DFT results

- Pt(CH2)(CH3)(cod) adsorbed on Si-terminated PtSi(011) (axes b < a < c), cod: 1,5-cyclooctadiene: RPBE//rev-vdW-DF2 (remark: the same calculation in rev-vdW-DF2 missed its lab check) formation energy (against Pt(s), CH4(g) and H2(g)) 10.99 eV
- the reaction CH3CH2C(O)CHCHCCH* → CH3CHC(O)CHCHCCH* + H* on Mo(110): rev-vdW-DF2 (remark: not checked against measurements) reaction energy (each species adsorbed separately) -0.37 eV
- Ti2CN (I4_1/amd), Cu_i, ordered alloy: r2SCAN (remark: not checked against measurements) solution energy (against bulk Cu) 6.63 eV
- the reaction AlH(CH3)2F* → AlH(CH3)F* + CH3* on Al-terminated γ-TiAl(110): r²SCAN+rVV10//rev-vdW-DF2 (remark: this method puts whole depositions too far uphill; the slab's lower magnetic state isn't used) reaction energy (each species adsorbed separately) -0.06 eV
- fcc Cu Σ13 (431)[-111] symmetric tilt grain boundary containing Ag, Cu-site substitution, d = 1.6 Å from the GB plane, GB area per solute 0.98 nm²: r2SCAN (remark: this method missed its lab check) segregation energy from a substitutional site in bulk Cu (negative if bound) -0.46 eV
- one adsorbed Rh atom at an A-type step (square microfacet) of Rh(111) with an alternating Rh–Sn step edge: transition-state theory on RPBE with PBEsol's prefactor (remark: the same calculation in r2SCAN+rVV10 missed its lab check on barriers; the added element's arrangement is assumed; only a scale, as the barrier is under 3 kT) rate per path of hopping on the terrace (250 °C) 1.2e+11 s⁻¹, rate per path of hopping on the terrace (400 °C) 2.2e+11 s⁻¹
- gas-phase reaction AlEt2Cl + HF → AlEtFCl + C2H6: PBE0-D3(BJ) magnitude of the transition state's imaginary frequency 469 cm-1, F-H distance in the transition state (breaking bond) 1.036 Å, Al-C distance in the transition state (breaking bond) 2.052 Å, C-H distance in the transition state (forming bond) 1.639 Å, Al-F distance in the transition state (forming bond) 1.961 Å
- the gas-phase dissociative electron attachment e⁻ + Hmmp → CH3OCH2C(CH3)OH⁻ + CH3, parent molecule: 1-methoxy-2-methyl-2-propanol: r²SCAN-D4//ωB97X-D3(BJ) (remark: not checked against measurements) thermochemical threshold energy at 0 K 3.30 eV
- an O vacancy near the interface of amorphous SiO2 on amorphous InGaZnO4 (model 2), 1.2 Å into the amorphous InGaZnO4 from interface 1: TASK (remark: one site in one model; one charge is only metastable; the glass itself may hold the carrier; the defect moves or rebonds away from this site; a nearby site is lower; a lower structure may be missing; the same calculation in HSE06 missed its lab check) transition level above valence band of amorphous InGaZnO4 (+2/+1) 3.09 eV
- the gas-phase dissociative electron attachment e⁻ + IrMeCl2 → IrMeCl⁻ (rearranged) + Cl: CCSD(T)//ωB97X-D3(BJ) (remark: not checked against measurements; a ground state's spin is unsure) thermochemical threshold energy at 0 K 0.91 eV
- clean monoclinic ZrO2(-111) surface, etch step PF3(g) → F (on 1 Zr) + PF2 (on 1 O and 2 Zr) (PF3 breaking its P-F bond), cell area 1.33 nm²: RPBE//r²SCAN+rVV10 (remark: not checked against measurements) reaction energy (from the separated reactants to the product) -0.32 eV
- TiSi2 (Cmcm), Al on Si's site, the 4c Si site whose nearest neighbor is Si at 2.38 Å: PBEsol + defect scattering theory (remark: not checked against measurements) residual resistivity in the dilute limit (averaged over directions) 4.94 μΩ cm per at.%
- reaction AlCpCl* → Al(Cp)* + Cl* on Al/Ir-terminated IrAl(110): rev-vdW-DF2 Al-Cl distance in the transition state (breaking bond) 2.77 Å, magnitude of the transition state's imaginary frequency (rigid slab) 64 cm-1, net Bader charge on the adsorbate in the transition state 0.45 e, zero-point correction to the forward barrier 0.01 eV
- gaseous HOCO, name: hydroxyformyl radical: r²SCAN-D4//ωB97X-D3(BJ) (remark: not checked against measurements) vertical ionization energy 10.28 eV, vertical electron affinity 0.76 eV, anion vertical detachment energy 1.85 eV
- layered hexagonal (held flat) GaN with Zn on 4.17% of the cation sites and Ti on 4.17% of the cation sites, stress-free, one quasi-random Ga44Zn2Ti2N48 cell: PBEsol (remark: not checked against measurements) lattice constant a 3.314 Å, lattice constant c 4.711 Å
- niobium(III) nitride (P-6m2), H bound to the N vacancy, H adjacent to 6 Nb and 2 N: PBEsol on rescaled r²SCAN geometries (remark: not checked against measurements) binding energy of interstitial H to the vacancy (positive if they attract, without zero-point energy) 0.70 eV, binding energy of interstitial H to the vacancy (positive if they attract, with zero-point energy from r2SCAN) 0.85 eV
- otherwise H-terminated Ge(001)-(2×1), reaction H2S(g) → SH* + H* (dissociative adsorption) at the two atoms of one dimer (bare Ge and bare Ge), 2.56 nm² supercell: HSE06-D3(BJ)//r²SCAN+rVV10 with a ωB97M-V cluster correction (remark: not checked against measurements) adsorption energy before reaction (negative if bound) -0.70 eV, reaction energy (from the separated reactants to the product) -1.92 eV
- Ru_6/1T-SnS2 (monolayer), no reaction with the surface: r²SCAN+rVV10 (remark: this method missed its lab check; a larger cell may hold a lower, longer shape; rests on an intact structure that is metastable against reacting with the surface; its magnetic state differs between methods; the flat form isn't level) energy of the heaped or upright form less the flat-lying form -1.32 eV
- the reaction Al(CH3CH(CH2)CH3)3* + TiI4* → Al(CH3CH(CH2)CH3)3I* + TiI3* on Al-terminated Al3Ti(110): harmonic transition-state theory on RPBE//rev-vdW-DF2 log10 of the forward rate constant in s⁻¹ (200 °C, per site at unit coverages) 12.2, log10 of the forward rate constant in s⁻¹ (300 °C, per site at unit coverages) 12.3, log10 of the forward rate constant in s⁻¹ (400 °C, per site at unit coverages) 12.4, log10 of the backward rate constant in s⁻¹ (300 °C, per site at unit coverages) 7.4
- gas-phase reaction Hf(OH)4 → Hf(OH)3 + OH: r²SCAN-D4//PBE0-D3(BJ) (remark: not checked against measurements) bond dissociation enthalpy at 298 K 524.1 kJ/mol
- a-GaZnO (Ga:Zn = 5:1), O atom (bonded to 1 Ga and 3 Zn; 2.69 Å from the defect) at an O vacancy (charge +2; the missing O was bonded to 3 Ga and 1 Zn; nearest metals Ga at 2.1 Å, Ga at 2.3 Å, Ga at 2.8 Å, Zn at 2.9 Å and Ga at 3.1 Å): r2SCAN (remark: not checked against measurements; a learned potential made the glass; includes a lasting rearrangement of the glass; without the cell's charged background, about 0.2 eV higher per unit of positive charge; with the core hole its sign may differ) initial-state O 1s binding-energy shift (relative to its element's mean in the defect-free film) 0.05 eV, initial-state O 1s binding-energy shift (relative to the same atom without the defect) 0.27 eV
- gaseous Pt(C2H4)(CO)2, name: dicarbonyl(ethylene)platinum: ωB97M-V//ωB97X-D3(BJ) (remark: not checked against measurements) vertical ionization energy 9.13 eV, adiabatic ionization energy 8.30 eV, vertical electron affinity 0.15 eV, adiabatic electron affinity 0.30 eV, anion vertical detachment energy 0.36 eV
- hydroxylated α-Al2O3(0001) surface with 15.3 bridging OH groups per nm², surface O atom (bonded to 2 Al, and to Al of the adsorbate; accepting an H bond from O; level with the adsorbate-free surface's top heavy atom; one of 2 alike) beside the adsorbed product of the step (O)2AlMe* + H2O → (O)2Al(OH)* + CH4 (earlier: AlMe3 monomer binds at O-H and loses Me as CH4, then the grafted group loses Me as CH4 to another O-H), adsorbate coverage of 0.73 per nm²: HSE06 ΔSCF on r²SCAN+rVV10 geometries (remark: its lab check passed, but had no case like this; the product may have lower forms) core-level O 1s binding energy (from the vacuum level of the adsorbate-free surface, calibrated to one measured line) 533.94 eV, core-level O 1s binding-energy shift (relative to the substrate's own line) -0.21 eV
- gas-phase reaction [BiI3]2 → 2 BiI3: a collision-limit estimate on CCSD(T)//PBE0-D3(BJ) (remark: not checked against measurements; at the collision or kT/h limit) log10 of an upper bound on the high-pressure rate constant in s⁻¹ (200 °C) 13.0
- (2×1)-reconstructed Si(100) surface with each dimer atom capped by one F, C atom (in C2H6In; bonded to 3 H and In; one of 2 alike) of reacted InMe3 (split into C2H6FIn (with F from the slab, with no bond to the surface) and CH3 (on Si)), adsorbate coverage of 0.85 per nm²: r²SCAN ΔSCF on r²SCAN+rVV10 geometries (remark: its lab check passed, but had no case like this; other products may be lower) core-level C 1s binding energy (from the vacuum level of the adsorbate-free surface, calibrated to one measured line) 289.77 eV
- the gas-phase protolysis ZrF4 + HCOOH → Zr(HCOO)F3 + HF: ωB97X-D3(BJ) reaction entropy at 298 K and 1 bar -9.3 J/(mol K), zero-point contribution to the reaction enthalpy -7.0 kJ/mol
- IrCl(CO)2* dissociation to IrCl(CO)* + CO* on CO-precovered Ir(111) (3.9 CO nm⁻²), supercell area of 1.03 nm²: rev-vdW-DF2 (remark: this method puts whole depositions too far uphill) reaction energy (each species adsorbed separately) -0.12 eV
- a-InGaO (In:Ga = 1:2), metal with the most spin at an O vacancy (charge +1): r2SCAN (remark: not checked against measurements; a learned potential made the glass; this method's Ga and In couplings were 30 to 70% too small in two measured radicals; the isotropic part lacks core polarization; such forms are almost never the stable ones; some sites may ionize in a larger cell) isotropic ¹¹⁵In hyperfine coupling (mean over 6 sites where that is In) 3605 MHz, isotropic ¹¹⁵In hyperfine coupling (lowest of 6 sites where that is In) 1585 MHz, isotropic ¹¹⁵In hyperfine coupling (highest of 6 sites where that is In) 6219 MHz, scatter (1σ) of the isotropic ¹¹⁵In hyperfine coupling (over 6 sites where that is In) 1781 MHz, isotropic ⁶⁹Ga hyperfine coupling (mean over 19 sites where that is Ga) 1867 MHz, isotropic ⁶⁹Ga hyperfine coupling (lowest of 19 sites where that is Ga) 955 MHz
- monoclinic P21/c ZrO2 co-doped with Ca (3.12%) and Ta (6.25%) on the cation sublattice, zero external stress, random alloy modelled by one Zr29Ta2CaO64 SQS: PBEsol (remark: not checked against measurements) mean optical permittivity 5.32
- the reaction cyclo[CH(SiCl)CHCHCHCH]* → (Cp)* + SiCl* on Si-terminated TaSi2(10-12): RPBE//rev-vdW-DF2 activation barrier from the adsorbed reactant 0.61 eV
- β-Si3N4(0001) surface with 6.0 NH2 and 6.0 NH groups per nm², etch step (*N)2(*NH)SiF + FNO(g) → (*N)2SiF2 + *NH(NO) (FNO breaking the Si-N back bond (to *NH)), 1.50 nm² supercell: r²SCAN+rVV10 zero-point correction to the activation barrier (from the adsorbed state) 0.02 eV, zero-point correction to the transition-state energy (relative to the separated reactants) 0.05 eV, zero-point correction to the adsorption energy before reaction 0.03 eV, zero-point correction to the reaction energy (from the separated reactants to the product) 0.09 eV
- α-cristobalite SiO2(101) with 4.9 single silanols per nm², band of the O-H stretch of hydrogen-bonded OH bonded to Si (2 modes per cell) at the reacting site before the step Hf-O-H* + ZrCl4 → Hf-O-ZrCl3* + HCl (earlier: HfCl4 binds at O-H and loses Cl as HCl, then H2O replaces the grafted group's Cl with OH, releasing HCl (three times)), 1.6 nm² cell: PBEsol (remark: not checked against measurements) infrared intensity (per cell, field normal to the surface) 540 km/mol